Relaxed structures from a DFT study of SiH2CH3 adsorbed on Co/Si-terminated CoSi(100) precovered with 4.3 PF3 per nm²

They can include metastable forms and reference structures, such as a clean host or a free molecule. Learned potentials proposed many of the starting structures, and made any amorphous part.

A slab (CCo48F15H5P5Si49), relaxed in rev-vdW-DF2 with the first 48 atoms held:
123
Lattice="12.4992 0 0 -3.1248 9.3744 0 0 0 25" pbc="T T F"
Co 0 2.219 6
Co 6.25 2.219 6
Co 3.125 5.344 6
Co 9.374 5.344 6
Co 0 8.469 6
Co 6.25 8.469 6
Si 0.983 0 6.055
Si 7.232 0 6.055
Si 4.107 3.125 6.055
Si 10.357 3.125 6.055
Si 0.983 6.25 6.055
Si 7.232 6.25 6.055
Si 4.687 0.58 6.874
Si 10.937 0.58 6.874
Co 2.468 1.562 6.929
Co 8.718 1.562 6.929
Si 1.562 3.704 6.874
Si 7.812 3.704 6.874
Co -0.657 4.687 6.929
Co 5.593 4.687 6.929
Si -1.562 6.829 6.874
Si 4.687 6.829 6.874
Co 2.468 7.812 6.929
Co 8.718 7.812 6.929
Co 4.687 2.468 8.21
Co 10.937 2.468 8.21
Co 1.562 5.593 8.21
Co 7.812 5.593 8.21
Co -1.562 8.718 8.21
Co 4.687 8.718 8.21
Si 0.58 1.562 8.264
Si 6.829 1.562 8.264
Si 3.704 4.687 8.264
Si 9.954 4.687 8.264
Si 0.58 7.812 8.264
Si 6.829 7.812 8.264
Co 5.344 0 9.139
Co 11.594 0 9.139
Si 3.125 0.983 9.084
Si 9.374 0.983 9.084
Co 2.219 3.125 9.139
Co 8.469 3.125 9.139
Si 0 4.107 9.084
Si 6.25 4.107 9.084
Co -0.906 6.25 9.139
Co 5.344 6.25 9.139
Si 3.125 7.232 9.084
Si 9.374 7.232 9.084
Co 0.017 2.214 10.418
Co 6.26 2.221 10.418
Co 3.141 5.34 10.416
Co 9.386 5.349 10.422
Co 0.012 8.49 10.424
Co 6.271 8.468 10.418
Si 0.989 0.015 10.508
Si 7.238 0.008 10.486
Si 4.104 3.109 10.503
Si 10.364 3.125 10.488
Si 0.986 6.27 10.47
Si 7.239 6.255 10.49
Si 4.692 0.56 11.328
Si 10.956 0.555 11.303
Co 8.709 1.562 11.339
Si 1.56 3.699 11.28
Si 7.831 3.69 11.29
Co -0.673 4.701 11.329
Co 5.595 4.679 11.339
Si -1.54 6.828 11.291
Si 4.717 6.807 11.288
Co 2.469 7.824 11.322
Co 2.465 1.551 11.417
Co 8.715 7.809 11.352
Co 4.708 2.417 12.609
Co 10.974 2.427 12.59
Co 1.589 5.619 12.556
Co 7.841 5.561 12.601
Co -1.52 8.686 12.61
Co 4.75 8.673 12.582
Si 3.705 4.627 12.799
Si 0.587 1.491 12.899
Si 6.849 1.495 12.877
Si 9.979 4.62 12.86
Si 6.832 7.707 12.901
Si 0.599 7.782 12.884
Si 9.444 0.886 13.426
Si 0.061 4.031 13.41
Si 6.329 3.963 13.414
Si 3.201 7.115 13.383
Si 9.476 7.106 13.412
Co 8.502 3.006 13.544
Co 2.165 3.13 13.466
Co -0.876 6.132 13.564
Co 5.321 6.058 13.591
Co 2.307 9.225 13.561
Co 8.458 9.201 13.581
Si 3.208 0.862 13.653
H 2.278 3.735 14.888
Si 2.725 2.235 15.528
P 8.8 3.346 15.561
P 5.098 5.808 15.642
P -0.537 6.343 15.594
P 8.456 8.925 15.621
P 2.796 9.201 15.577
F 4.334 9.349 15.93
H 4.046 2.648 16.063
F 8.536 4.802 16.107
F 10.259 3.179 16.154
F 3.653 5.4 16.16
F 7.87 7.578 16.211
F -0.182 7.78 16.157
F 0.661 5.563 16.277
F 5.878 4.671 16.426
F -2.675 8.87 16.411
F 2.529 7.907 16.451
F 10.811 0.528 16.599
F 5.396 0.863 16.646
H 0.454 2.129 16.599
F 8.024 2.561 16.685
F -1.635 5.992 16.671
F 5.344 6.963 16.684
C 1.497 2.165 16.939
H 1.639 3.104 17.499
H 1.687 1.325 17.619

A slab (CCo48F15H5P5Si49), relaxed in rev-vdW-DF2 with the first 48 atoms held:
123
Lattice="12.4992 0 0 -3.1248 9.3744 0 0 0 25" pbc="T T F"
Co 0 2.219 6
Co 6.25 2.219 6
Co 3.125 5.344 6
Co 9.374 5.344 6
Co 0 8.469 6
Co 6.25 8.469 6
Si 0.983 0 6.055
Si 7.232 0 6.055
Si 4.107 3.125 6.055
Si 10.357 3.125 6.055
Si 0.983 6.25 6.055
Si 7.232 6.25 6.055
Si 4.687 0.58 6.874
Si 10.937 0.58 6.874
Co 2.468 1.562 6.929
Co 8.718 1.562 6.929
Si 1.562 3.704 6.874
Si 7.812 3.704 6.874
Co -0.657 4.687 6.929
Co 5.593 4.687 6.929
Si -1.562 6.829 6.874
Si 4.687 6.829 6.874
Co 2.468 7.812 6.929
Co 8.718 7.812 6.929
Co 4.687 2.468 8.21
Co 10.937 2.468 8.21
Co 1.562 5.593 8.21
Co 7.812 5.593 8.21
Co -1.562 8.718 8.21
Co 4.687 8.718 8.21
Si 0.58 1.562 8.264
Si 6.829 1.562 8.264
Si 3.704 4.687 8.264
Si 9.954 4.687 8.264
Si 0.58 7.812 8.264
Si 6.829 7.812 8.264
Co 5.344 0 9.139
Co 11.594 0 9.139
Si 3.125 0.983 9.084
Si 9.374 0.983 9.084
Co 2.219 3.125 9.139
Co 8.469 3.125 9.139
Si 0 4.107 9.084
Si 6.25 4.107 9.084
Co -0.906 6.25 9.139
Co 5.344 6.25 9.139
Si 3.125 7.232 9.084
Si 9.374 7.232 9.084
Co 0.016 2.223 10.424
Co 6.262 2.217 10.414
Co 3.137 5.341 10.422
Co 9.389 5.347 10.417
Co 0.014 8.48 10.42
Co 6.267 8.471 10.419
Si 0.994 0.013 10.502
Si 7.233 0.008 10.487
Si 4.109 3.114 10.497
Si 10.359 3.134 10.488
Si 0.982 6.265 10.479
Si 7.243 6.252 10.49
Si 4.692 0.547 11.328
Si 10.956 0.572 11.286
Co 8.704 1.558 11.339
Si 1.57 3.703 11.294
Si 7.83 3.681 11.297
Co -0.674 4.696 11.342
Co 5.599 4.686 11.329
Si -1.548 6.819 11.299
Si 4.717 6.818 11.277
Co 2.468 7.813 11.33
Co 8.714 7.82 11.341
Co 2.468 1.558 11.404
Co 4.713 2.413 12.592
Co 10.964 2.445 12.589
Co 7.855 5.55 12.6
Co 1.585 5.616 12.574
Co -1.518 8.683 12.608
Co 4.739 8.683 12.589
Si 3.721 4.634 12.81
Si 0.595 1.521 12.856
Si 6.83 1.474 12.899
Si 9.963 4.603 12.904
Si 6.855 7.732 12.877
Si 0.582 7.756 12.9
Si 9.457 0.863 13.403
Si 0.074 4.027 13.426
Si 6.309 3.978 13.409
Si 3.228 7.096 13.387
Si 9.438 7.136 13.419
Co 2.193 3.13 13.507
Co 5.371 6.109 13.539
Co 8.486 9.258 13.543
Si 3.19 0.871 13.605
Co 8.47 2.959 13.567
Co -0.915 6.11 13.572
Co 2.27 9.181 13.576
H 2.377 3.745 14.947
Si 3.055 2.317 15.515
P 11.88 0.141 15.564
P 8.508 2.933 15.634
P -0.882 6.199 15.633
P 5.628 6.224 15.581
P 2.465 9.021 15.629
H 4.488 2.666 15.737
F 11.738 1.608 16.15
F 7.045 5.901 16.204
F -2.324 9.201 16.191
F 6.825 0.326 16.336
F 2.643 7.578 16.284
F 5.42 7.607 16.309
F 9.049 1.671 16.422
F 7.156 3.101 16.443
F 9.355 4.002 16.427
F 10.273 6.422 16.434
F -0.063 7.341 16.355
F -0.322 4.991 16.495
F 4.754 5.341 16.561
F 4.506 0.155 16.674
F 7.894 8.772 16.653
H 1.138 2.453 17.136
C 2.213 2.253 17.188
H 2.379 1.291 17.691
H 2.689 3.043 17.791

A slab (CCo48F15H5P5Si49), relaxed in rev-vdW-DF2 with the first 48 atoms held:
123
Lattice="12.4992 0 0 -3.1248 9.3744 0 0 0 25" pbc="T T F"
Co 0 2.219 6
Co 6.25 2.219 6
Co 3.125 5.344 6
Co 9.374 5.344 6
Co 0 8.469 6
Co 6.25 8.469 6
Si 0.983 0 6.055
Si 7.232 0 6.055
Si 4.107 3.125 6.055
Si 10.357 3.125 6.055
Si 0.983 6.25 6.055
Si 7.232 6.25 6.055
Si 4.687 0.58 6.874
Si 10.937 0.58 6.874
Co 2.468 1.562 6.929
Co 8.718 1.562 6.929
Si 1.562 3.704 6.874
Si 7.812 3.704 6.874
Co -0.657 4.687 6.929
Co 5.593 4.687 6.929
Si -1.562 6.829 6.874
Si 4.687 6.829 6.874
Co 2.468 7.812 6.929
Co 8.718 7.812 6.929
Co 4.687 2.468 8.21
Co 10.937 2.468 8.21
Co 1.562 5.593 8.21
Co 7.812 5.593 8.21
Co -1.562 8.718 8.21
Co 4.687 8.718 8.21
Si 0.58 1.562 8.264
Si 6.829 1.562 8.264
Si 3.704 4.687 8.264
Si 9.954 4.687 8.264
Si 0.58 7.812 8.264
Si 6.829 7.812 8.264
Co 5.344 0 9.139
Co 11.594 0 9.139
Si 3.125 0.983 9.084
Si 9.374 0.983 9.084
Co 2.219 3.125 9.139
Co 8.469 3.125 9.139
Si 0 4.107 9.084
Si 6.25 4.107 9.084
Co -0.906 6.25 9.139
Co 5.344 6.25 9.139
Si 3.125 7.232 9.084
Si 9.374 7.232 9.084
Co 0.013 2.215 10.411
Co 6.268 2.216 10.422
Co 3.149 5.349 10.42
Co 9.391 5.351 10.42
Co 0.008 8.463 10.417
Si 0.98 0.004 10.485
Si 4.111 3.142 10.474
Si 10.368 3.127 10.487
Si 0.993 6.248 10.483
Si 7.231 6.267 10.493
Co 6.238 8.464 10.451
Si 4.113 9.357 10.527
Si 4.7 0.564 11.271
Si 10.947 0.559 11.306
Co 2.454 1.56 11.324
Si 1.575 3.675 11.295
Si 7.842 3.71 11.273
Co -0.656 4.688 11.346
Co 5.588 4.701 11.331
Si -1.544 6.818 11.291
Si 4.71 6.84 11.337
Co 2.492 7.798 11.332
Co 8.717 1.558 11.355
Co 8.704 7.816 11.352
Co 10.992 2.435 12.59
Co 4.714 2.464 12.565
Co 1.599 5.538 12.584
Co 7.859 5.586 12.591
Co -1.535 8.694 12.588
Si 6.824 1.565 12.769
Si 9.991 4.65 12.839
Si 0.593 7.741 12.818
Co 4.73 8.717 12.841
Si 0.592 1.485 12.892
Si 3.71 4.599 12.878
Si 6.853 7.728 12.937
Si 3.207 0.857 13.37
Si 6.352 3.99 13.381
Si 3.151 7.077 13.419
Si 9.47 7.129 13.437
Si 9.447 0.93 13.457
Co 8.51 3.074 13.531
Si 0.08 4.005 13.45
Co 2.197 9.266 13.468
Co 2.236 2.959 13.565
Co -0.86 6.144 13.562
Co 5.344 6.07 13.586
Co 8.474 9.231 13.581
H 5.122 0.141 14.978
Si 3.761 9.327 15.069
H 7.251 1.355 15.394
P 8.968 3.467 15.526
P 2.534 2.775 15.602
P 5.485 5.801 15.629
P -0.437 6.514 15.559
P 8.396 9.335 15.64
F 10.459 3.212 15.995
F 8.856 4.969 16.019
F 1.069 6.384 16.041
F -0.684 7.975 16.114
F 4 2.979 16.165
F 6.182 4.508 16.241
F 10.098 0.118 16.343
F 2.303 1.381 16.319
F -0.285 1.146 16.414
F 4.166 5.676 16.497
F 6.264 6.834 16.539
F 8.927 8.154 16.547
F 1.762 3.67 16.648
F 8.283 2.809 16.788
F -1.087 5.73 16.759
H 3.138 7.616 16.846
C 3.694 8.554 16.78
H 4.677 8.452 17.254
H 3.135 9.326 17.336

A slab (CCo48F15H5P5Si49), relaxed in rev-vdW-DF2 with the first 48 atoms held:
123
Lattice="12.4992 0 0 -3.1248 9.3744 0 0 0 25" pbc="T T F"
Co 0 2.219 6
Co 6.25 2.219 6
Co 3.125 5.344 6
Co 9.374 5.344 6
Co 0 8.469 6
Co 6.25 8.469 6
Si 0.983 0 6.055
Si 7.232 0 6.055
Si 4.107 3.125 6.055
Si 10.357 3.125 6.055
Si 0.983 6.25 6.055
Si 7.232 6.25 6.055
Si 4.687 0.58 6.874
Si 10.937 0.58 6.874
Co 2.468 1.562 6.929
Co 8.718 1.562 6.929
Si 1.562 3.704 6.874
Si 7.812 3.704 6.874
Co -0.657 4.687 6.929
Co 5.593 4.687 6.929
Si -1.562 6.829 6.874
Si 4.687 6.829 6.874
Co 2.468 7.812 6.929
Co 8.718 7.812 6.929
Co 4.687 2.468 8.21
Co 10.937 2.468 8.21
Co 1.562 5.593 8.21
Co 7.812 5.593 8.21
Co -1.562 8.718 8.21
Co 4.687 8.718 8.21
Si 0.58 1.562 8.264
Si 6.829 1.562 8.264
Si 3.704 4.687 8.264
Si 9.954 4.687 8.264
Si 0.58 7.812 8.264
Si 6.829 7.812 8.264
Co 5.344 0 9.139
Co 11.594 0 9.139
Si 3.125 0.983 9.084
Si 9.374 0.983 9.084
Co 2.219 3.125 9.139
Co 8.469 3.125 9.139
Si 0 4.107 9.084
Si 6.25 4.107 9.084
Co -0.906 6.25 9.139
Co 5.344 6.25 9.139
Si 3.125 7.232 9.084
Si 9.374 7.232 9.084
Co 0.013 2.233 10.424
Co 6.271 2.219 10.416
Co 3.136 5.344 10.413
Co 9.394 5.344 10.42
Co 0.014 8.462 10.421
Co 6.261 8.478 10.42
Si 0.985 0.012 10.478
Si 7.239 0.01 10.491
Si 4.112 3.129 10.485
Si 10.366 3.138 10.506
Si 0.979 6.239 10.499
Si 7.239 6.257 10.482
Si 4.717 0.555 11.288
Si 10.951 0.58 11.298
Co 2.47 1.565 11.329
Si 1.573 3.679 11.322
Si 7.828 3.689 11.292
Co 5.579 4.691 11.329
Si -1.557 6.818 11.301
Si 4.703 6.82 11.283
Co 2.466 7.805 11.335
Co 8.701 7.828 11.332
Co 8.714 1.569 11.354
Co -0.655 4.673 11.412
Co 4.75 2.421 12.58
Co 10.98 2.441 12.618
Co 1.585 5.542 12.595
Co 7.841 5.564 12.579
Co -1.537 8.732 12.573
Co 4.721 8.69 12.597
Si 0.573 7.738 12.845
Si 0.599 1.522 12.887
Si 6.843 1.468 12.908
Si 3.724 4.614 12.873
Si 9.958 4.624 12.872
Si 6.847 7.753 12.86
Si 3.212 0.851 13.392
Si 9.452 0.885 13.439
Si 6.309 4.015 13.403
Si 3.203 7.09 13.398
Si 9.418 7.16 13.421
Co 5.367 6.133 13.538
Co -0.99 6.225 13.513
Co 2.318 2.961 13.559
Co 8.457 2.99 13.561
Si 0.107 3.978 13.614
Co 2.224 9.191 13.568
Co 8.48 9.264 13.565
H -1.07 6.638 15.053
Si -0.107 5.369 15.524
P 11.898 0.104 15.597
P 2.748 2.97 15.584
P 8.446 3.202 15.607
P 5.618 6.449 15.56
P 2.237 9.09 15.634
H 1.187 6.053 15.737
F 4.263 2.773 16.009
F 5.354 7.903 16.123
F 11.97 1.574 16.184
F 9.113 4.503 16.214
F 7.051 6.249 16.195
F -2.403 8.912 16.256
F 7.079 3.317 16.395
F 2.693 7.774 16.396
F 0.872 9.258 16.421
F 6.238 0.719 16.48
F 2.476 4.222 16.515
F 2.126 1.902 16.566
F 9.138 2.151 16.568
F 4.805 5.652 16.65
F 7.771 8.908 16.67
H -1.232 3.837 17.189
C -0.743 4.816 17.204
H -1.445 5.552 17.622
H 0.137 4.758 17.861

A slab (CCo48F15H5P5Si49), relaxed in rev-vdW-DF2 with the first 48 atoms held:
123
Lattice="12.4992 0 0 -3.1248 9.3744 0 0 0 25" pbc="T T F"
Co 0 2.219 6
Co 6.25 2.219 6
Co 3.125 5.344 6
Co 9.374 5.344 6
Co 0 8.469 6
Co 6.25 8.469 6
Si 0.983 0 6.055
Si 7.232 0 6.055
Si 4.107 3.125 6.055
Si 10.357 3.125 6.055
Si 0.983 6.25 6.055
Si 7.232 6.25 6.055
Si 4.687 0.58 6.874
Si 10.937 0.58 6.874
Co 2.468 1.562 6.929
Co 8.718 1.562 6.929
Si 1.562 3.704 6.874
Si 7.812 3.704 6.874
Co -0.657 4.687 6.929
Co 5.593 4.687 6.929
Si -1.562 6.829 6.874
Si 4.687 6.829 6.874
Co 2.468 7.812 6.929
Co 8.718 7.812 6.929
Co 4.687 2.468 8.21
Co 10.937 2.468 8.21
Co 1.562 5.593 8.21
Co 7.812 5.593 8.21
Co -1.562 8.718 8.21
Co 4.687 8.718 8.21
Si 0.58 1.562 8.264
Si 6.829 1.562 8.264
Si 3.704 4.687 8.264
Si 9.954 4.687 8.264
Si 0.58 7.812 8.264
Si 6.829 7.812 8.264
Co 5.344 0 9.139
Co 11.594 0 9.139
Si 3.125 0.983 9.084
Si 9.374 0.983 9.084
Co 2.219 3.125 9.139
Co 8.469 3.125 9.139
Si 0 4.107 9.084
Si 6.25 4.107 9.084
Co -0.906 6.25 9.139
Co 5.344 6.25 9.139
Si 3.125 7.232 9.084
Si 9.374 7.232 9.084
Co 6.268 2.222 10.425
Co 3.134 5.349 10.418
Co 9.392 5.328 10.422
Co 0.024 8.464 10.418
Co 6.265 8.482 10.42
Si 7.239 0.027 10.487
Co -0.017 2.211 10.456
Si 4.115 3.139 10.477
Si 10.35 3.102 10.532
Si 0.988 6.256 10.489
Si 7.238 6.256 10.473
Si -2.135 9.371 10.483
Si 4.702 0.569 11.291
Si 10.943 0.563 11.316
Co 2.471 1.572 11.321
Si 1.571 3.693 11.288
Si 7.811 3.711 11.296
Co 5.572 4.719 11.32
Si -1.528 6.787 11.288
Si 4.698 6.84 11.282
Co 2.467 7.825 11.345
Co 8.736 7.785 11.307
Co 8.72 1.593 11.371
Co -0.673 4.645 11.383
Co 4.707 2.457 12.582
Co 1.595 5.562 12.59
Co 7.849 5.595 12.58
Co -1.487 8.661 12.579
Co 4.695 8.715 12.597
Si 6.839 7.806 12.823
Si 0.675 1.454 12.852
Si 6.786 1.539 12.877
Co 10.947 2.322 12.852
Si 3.719 4.649 12.857
Si 9.96 4.607 12.897
Si 0.605 7.722 12.888
Si 3.19 0.884 13.411
Si 6.254 4.085 13.404
Si 3.188 7.136 13.425
Si 9.485 7.084 13.397
Co 8.61 9.158 13.444
Si 9.176 0.923 13.536
Si 0.093 3.982 13.461
Co 2.25 3.014 13.55
Co 8.361 3.111 13.578
Co -0.885 6.085 13.567
Co 5.347 6.201 13.554
Co 2.203 9.244 13.571
Si 11.13 1.252 14.908
H 8.479 8.909 14.96
H 9.502 0.719 15.123
P 2.624 3.291 15.555
P 8.266 3.396 15.628
P -0.788 6.225 15.617
P 5.681 6.617 15.555
P 2.27 9.342 15.634
F 4.111 3.185 16.079
F 7.149 6.506 16.142
F 5.429 8.099 16.074
F 2.273 4.684 16.217
F 6.301 1.063 16.328
F 6.873 3.747 16.302
F 9.088 4.587 16.273
F 0.446 6.937 16.296
F 4.066 0.283 16.443
F -1.913 7.003 16.42
F -0.746 4.927 16.532
F 2.757 8.127 16.52
C 11.491 1.619 16.702
F 8.687 2.308 16.708
F 1.974 2.379 16.677
F 4.924 5.876 16.721
H 0.03 1.317 16.885
H 11.359 2.671 16.973
H 10.824 0.995 17.314
